DFT results

Calculations on AuPbBi intermetallic (#216) (keeping the AuSnBi lattice) with PBEsol+SOC yield a density of states within about 0.2 eV of the Fermi level of 0.371 states/eV per atom and a mean Fermi velocity of 6.756 10⁵ m/s.